1. SiH2OC(CH3)(CHC(CH3)(O))* → acac* + SiH2* on the Si-terminated NiSi2(111) surface, acac: acetylacetonate: harmonic transition-state theory on optB88-vdW//rev-vdW-DF2 (remark: the same calculation in rev-vdW-DF2 missed its lab check on barriers) decadic logarithm of the forward rate coefficient in s⁻¹ at 200 °C 2.5, decadic logarithm of the forward rate coefficient in s⁻¹ at 300 °C 4.7, decadic logarithm of the forward rate coefficient in s⁻¹ at 400 °C 6.2, log10 of the backward rate constant in site⁻¹ s⁻¹ at 300 °C and unit coverages 8.7
2. the reaction HCN* → CH* + N* on Al/Sc-terminated Al3Sc(111): r2SCAN+rVV10//rev-vdW-DF2 (remark: not checked against measurements) reaction energy at infinite separation of the adsorbed species -0.58 eV
3. surface-fluorinated β-Ga2O3(010), 11.6 F nm⁻², ligand transfer F* + TiCl4 → Cl* + TiFCl3, which hands Cl to a top Ga atom (originally bonded to 3 F and 2 O; already with 1 Cl in place of as many F), cell area 1.37 nm²: r2SCAN+rVV10 (remark: the surface is metastable, as it has a lower form) net Bader charge on the reacting F atom at the saddle point -0.73 e, net Bader charge on the reacting Ti atom at the saddle point 2.21 e, net Bader charge on the reacting Cl atom at the saddle point -0.60 e
4. amorphous GaZnO_x (Ga/Zn = 1/1), Zn atom (bonded to 4 O; 2.92 Å from the defect) at an O vacancy holding two H (charge 0; as two H on metals; the missing O was bonded to 2 Ga and 1 Zn; nearest metals Ga at 1.8 Å, Zn at 1.9 Å, Ga at 2.2 Å, Zn at 3.2 Å and Ga at 3.2 Å): r2SCAN (remark: not checked against measurements; a learned potential made the glass; with the core hole its sign may differ) initial-state chemical shift of the Zn 1s binding energy from its mean in the defect-free film -0.16 eV, Zn 1s BE shift (initial state only, same atom, defective minus pristine) 0.02 eV